1. monoclinic Ge3Sb2Se2Te4 [Cm], neutral selenium on the germanium site (SeGe) (site 2 of 3), 33-atom cell, from the pure elements: rVV10 formation energy 1.1 eV
2. trigonal AuAg [P-3m1], neutral gold on the silver site (AuAg), 36-atom cell, Au-rich: DFT-HSE06 (remark: doubtful: it includes the strain energy of another functional's geometry) formation energy -0.1 eV
3. PdO2F2 [P-1], neutral O vacancy (site 1 of 2), 30-atom cell, from the pure elements: DFT-HSE06 (remark: doubtful: it includes the strain energy of another functional's geometry) formation energy 0.5 eV
4. Cs2InF5 [P4/mmm], neutral In vacancy, 32-atom cell, from the pure elements: DFT-r2SCAN formation energy 13.8 eV
5. hexagonal ZrPtSi [P63mc], neutral platinum monovacancy (VPt), 36-atom cell, from the pure elements: DFT-r2SCAN formation energy 2.7 eV
6. cubic Ni6In2N [Fm-3m], neutral indium monovacancy (VIn), 36-atom cell, from the pure elements: DFT-HSE06 (remark: doubtful: it includes the strain energy of another functional's geometry) formation energy 2.4 eV
7. orthorhombic ordered Mg0.5Zn0.5O [Pmc21], neutral magnesium monovacancy (VMg) (site 1 of 2), 32-atom cell, from the pure elements: MACE-MPA-0 (machine-learned potential) formation energy 6.9 eV
8. trigonal CaMgGe [P31m], neutral germanium monovacancy (VGe) (next to 3 Ca and 6 Mg), 27-atom cell, from the pure elements: DFT-PBEsol formation energy 2.7 eV
9. Mg10Zn3Ga3 [P-62m], neutral Zn-on-Ga antisite, 32-atom cell, from the pure elements: DFT-r2SCAN formation energy 0.3 eV
10. rhombohedral AcScO3 [R-3c], neutral actinium monovacancy (VAc), 40-atom cell, from the pure elements: r²SCAN+D3(BJ)-ATM formation energy 13.5 eV
11. trigonal Ge6SSe4Te [P3m1], neutral sulfur on the selenium site (SSe) (site 2 of 4), 36-atom cell, from the pure elements: DFT (LDA) (remark: doubtful: it includes the strain energy of another functional's geometry) formation energy -0.3 eV
12. monoclinic In2GaAs3 [P21], neutral gallium on the indium site (GaIn) (site 2 of 2), 24-atom cell, from the pure elements: DFT-PBEsol formation energy -0.2 eV
13. monoclinic Mg3InAlN4 [Cc], neutral nitrogen monovacancy (VN) (next to 1 Al, 1 In and 4 Mg), 36-atom cell, from the pure elements: SevenNet-0 (machine-learned potential) formation energy 1.3 eV
14. CaZnTeO5 [C2/c], neutral Zn vacancy, 32-atom cell, from the pure elements: SevenNet-0 (machine-learned potential) formation energy 5.5 eV
15. triclinic Fe4PdNi7 [P-1], neutral palladium on the iron site (PdFe) (next to 3 Fe, 8 Ni and 1 Pd), 24-atom cell, from the pure elements: DFT-r2SCAN formation energy 0.1 eV
16. orthorhombic Rb2As3 [Fmmm], neutral oxygen interstitial (O_i), 30-atom cell, Rb-rich: r²SCAN+D4 formation energy -2.0 eV